DFT results

Formula & Space group & Functional & Result \\
\hline
MgNb$_{2}$B$_{6}$ & P6/mmm & DFT (r2SCAN) & phonon-limited resistivity at 300 K 13 μΩ cm \\
Cs$_{2}$H$_{2}$FCl$_{3}$ & Fmm2 & AM05 & computed band gap 5.0 eV \\
TiIn3N4 & Pm & DFT (r2SCAN) & formation energy -0.4 eV/atom \\
W2Co3Cu & R-3m & SevenNet-l3i5 (machine-learned potential) & formation energy 0.0 eV/atom \\